## PSb₂Y₃ (P3̄m1, trigonal), +1.5% biaxial strain in (0001), no Poisson relaxation
MGGAC results
density of states within about 0.2 eV of the Fermi level: 0.090 states/eV per atom

## BC₃V₆ (R3, rhombohedral)
WC results
density of states within about 0.2 eV of the Fermi level: 0.558 states/eV per atom

## MgZrPd2 (P4/mmm)
WC results
density of states within about 0.2 eV of the Fermi level: 0.773 states/eV per atom
mean Fermi velocity: 3.905 10⁵ m/s
energy relative to the Fm-3m structure: 28.21 meV/atom

## Ag₃Cu₄Ni (P2/m, monoclinic)
DFT-HSE06 results
density of states within about 0.2 eV of the Fermi level: 0.248 states/eV per atom

## Tl2WBr6 (Fm-3m)
DFT (LDA) results
density of states within about 0.2 eV of the Fermi level: 1.066 states/eV per atom

## AlCaIn₂Mn (P4/mmm, tetragonal), with the lattice vectors of BaMnAlIn₂
DFT-HSE06 results
remark: doubtful
density of states within about 0.2 eV of the Fermi level: 0.327 states/eV per atom
largest spin moment on one atom: 2.798 μB

## ordered In₀.₇₅Ga₀.₂₅P (R3̄m, rhombohedral), at 1.5 GPa
DFT-PBEsol results
remark: doubtful
density of states within about 0.2 eV of the Fermi level: 0.468 states/eV per atom

## AgIrO₆Pd₂ (R3, rhombohedral), with the lattice vectors of IrNi₂AgO₆
LDA+U results
density of states within about 0.2 eV of the Fermi level: 0.568 states/eV per atom

## Ba₂InLi₆ (P3̄m1, trigonal), uniaxial strain ε = +3% along [0001]
DFT (LDA) results
remark: doubtful: the k-mesh, or the interpolation on it, may be too coarse
density of states within about 0.2 eV of the Fermi level: 0.598 states/eV per atom
energy relative to the unstrained cell: 0.926 meV/atom
uniaxial stress, positive in tension: 0.554 GPa

## Al₃Ru₂ (I4/mmm, tetragonal), at 2.5 GPa
DFT-HSE06 results
density of states within about 0.2 eV of the Fermi level: 0.184 states/eV per atom

## SrCuGe3 (I4mm)
DFT-r2SCAN results
density of states within about 0.2 eV of the Fermi level: 0.209 states/eV per atom

## PtRu₂Ti₃ (P4/mmm, tetragonal), with the lattice vectors of Sc₃Ru₂Pt
DFT-PBEsol results
density of states within about 0.2 eV of the Fermi level: 1.028 states/eV per atom

## CuGa₂S₄ (P3̄m1, trigonal)
DFT (LDA) results
density of states within about 0.2 eV of the Fermi level: 0.380 states/eV per atom

## C₂SiTi (Pmm2, orthorhombic)
vdW-DF results
density of states within about 0.2 eV of the Fermi level: 0.396 states/eV per atom
mean Fermi velocity: 4.622 10⁵ m/s

## WP (P63/mmc)
AM05 results
density of states within about 0.2 eV of the Fermi level: 0.737 states/eV per atom

## Ba₂In₇Sn (P4̄m2, tetragonal)
DFT (LDA) results
density of states within about 0.2 eV of the Fermi level: 0.297 states/eV per atom

## Os4Al (I4/m)
r²SCAN-L results
density of states within about 0.2 eV of the Fermi level: 0.934 states/eV per atom

## Y2Pt4ZnGa3 (P-4m2), -3.6% uniaxial strain along [110], other dimensions held
DFT-r2SCAN results
density of states within about 0.2 eV of the Fermi level: 0.394 states/eV per atom
energy relative to the unstrained cell: 17.35 meV/atom
uniaxial stress, positive in tension: -8.887 GPa

## Ca₂Ga₄Na (Immm, orthorhombic), -1.5% (100) biaxial strain
DFT-r2SCAN results
density of states within about 0.2 eV of the Fermi level: 0.424 states/eV per atom
mean in-plane stress, positive in tension: -0.787 GPa

## NbS2 (R-3m), +4.5% uniaxial strain along [1-100]
HSE06+D3(BJ) results
density of states within about 0.2 eV of the Fermi level: 0.453 states/eV per atom
mean Fermi velocity: 5.898 10⁵ m/s
energy relative to the unstrained cell: 17.16 meV/atom
uniaxial stress, positive in tension: 6.487 GPa

## Fe₃NiPt₂ (C2/m, monoclinic), at 9 GPa
DFT-PBEsol results
density of states within about 0.2 eV of the Fermi level: 0.715 states/eV per atom
spin polarisation near the Fermi level: -39.47 %
largest spin moment on one atom: 2.752 μB

## Hg₂S₂SnTe (I4/mmm, tetragonal)
DFT-PBEsol results
density of states within about 0.2 eV of the Fermi level: 0.288 states/eV per atom

## Al₄CoIrRh (Amm2, orthorhombic), +1% (001) biaxial strain
DFT-r2SCAN results
density of states within about 0.2 eV of the Fermi level: 0.396 states/eV per atom
energy relative to the unstrained cell: 3.186 meV/atom
mean in-plane stress, positive in tension: 3.481 GPa

## NbSe₄Te₂V₂ (P3m1, trigonal), non-spin-polarized
r²SCAN+D3(BJ) results
density of states within about 0.2 eV of the Fermi level: 1.280 states/eV per atom